Calculated properties

tetragonal intermetallic HfNiRh2 [No. 123] by DFT (r2SCAN) -> enthalpy of formation -0.72 eV/atom
tetragonal intermetallic Ta3Ga2 [No. 127] by r2SCAN+rVV10 -> enthalpy of formation -0.38 eV/atom
trigonal Bi7ZnGe8Te20 [No. 156] by r2SCAN+D4 -> enthalpy of formation -0.14 eV/atom
cubic uranium cobalt boride U2Co21B6 [No. 225] by DFT (r2SCAN) -> enthalpy of formation -0.18 eV/atom
AlGe [F-43m] by DFT (r2SCAN) -> enthalpy of formation 0.26 eV/atom
ZrP2Se6 [R3] by r2SCAN+rVV10 -> enthalpy of formation -0.59 eV/atom
orthorhombic yttrium zirconium nitride Y3ZrN4 [No. 65] by DFT (r2SCAN) -> enthalpy of formation -1.97 eV/atom
tetragonal intermetallic Sc2CoIn [No. 123] by DFT (r2SCAN) -> enthalpy of formation -0.47 eV/atom